DFT results

[PBEsol+DMFT] AuPdSn in P4/nmm: largest lasting moment of a d shell in the paramagnet = 0.022 μB, largest instantaneous moment of a d shell = 0.663 μB, mass enhancement of the quasiparticles = 1.012
[DFT-r2SCAN] Mg-Zr-Au-Ag compound MgZrAuAg in F-43m: resistivity at 300 K = 25.9 μΩ cm